Calculations on interstitial F in Sr6Al7O16F (I-42d) (in the growth that favours it most) with r2SCAN with HSE06 band edges (remark: further charges may be stable) yield a formation energy with Fermi level at valence band top (charge 0) of 1.48 eV and a formation energy with Fermi level at valence band top (charge -1) of 3.21 eV. Calculations on F on Te's site in Cs2Te2 (Pbam) (in the growth that favours it most) with r2SCAN+rVV10 with HSE06 band edges yield a formation energy with Fermi level at valence band top (charge +1) of 1.08 eV, a formation energy with Fermi level at valence band top (charge 0) of 1.12 eV and a formation energy with Fermi level at valence band top (charge -1) of 1.91 eV. Calculations on In_Bi in Ba2BiInS5 (Cmc2_1, orthorhombic) (defect formation energy minimized over growth conditions) with r2SCAN+rVV10 with HSE06 band edges (remark: further charges may be stable) yield a formation energy with Fermi level at valence band top (charge 0) of 0.22 eV and a formation energy with Fermi level at valence band top (charge -2) of 4.69 eV. Calculations on Co_i in C (Fd-3m, cubic) (defect formation energy minimized over growth conditions) with r2SCAN with HSE06 band edges yield a formation energy with Fermi level at valence band top (charge +2) of 13.43 eV, a formation energy with Fermi level at valence band top (charge +1) of 13.45 eV, a formation energy with Fermi level at valence band top (charge 0) of 15.62 eV and a formation energy with Fermi level at valence band top (charge -1) of 18.30 eV. With r2SCAN with HSE06 band edges, we obtain for v_O in CaV2O6 (C2/m, monoclinic) (Wyckoff 4i, x = 0.09, y = 0, z = 0.73, growth conditions giving the defect its lowest formation energy) (remark: further charges may be stable) a formation energy with Fermi level at valence band top (charge +1) of -0.85 eV and a formation energy with Fermi level at valence band top (charge 0) of 3.08 eV. Calculations on Cl_S in orthorhombic SnS (Pnma, orthorhombic) (defect formation energy minimized over growth conditions) with r2SCAN+rVV10 with HSE06 band edges (remark: further charges may be stable) yield a formation energy with Fermi level at valence band top (charge +1) of -0.20 eV and a formation energy with Fermi level at valence band top (charge 0) of 0.98 eV. With r2SCAN+rVV10 with HSE06 band edges, we obtain for Co_W in 2H-WSe2 (defect formation energy minimized over growth conditions) a formation energy with Fermi level at valence band top (charge +2) of 2.58 eV, a formation energy with Fermi level at valence band top (charge +1) of 2.26 eV, a formation energy with Fermi level at valence band top (charge 0) of 2.37 eV, a formation energy with Fermi level at valence band top (charge -1) of 3.13 eV, a formation energy with Fermi level at valence band top (charge -2) of 4.19 eV and a formation energy with Fermi level at valence band top (charge -3) of 6.09 eV. Calculations on Si_As in Na3Cd2AsO6 (C2/m, monoclinic) (defect formation energy minimized over growth conditions) with r2SCAN with HSE06 band edges (remark: further charges may be stable) yield a formation energy with Fermi level at valence band top (charge 0) of 1.33 eV and a formation energy with Fermi level at valence band top (charge -1) of 2.75 eV.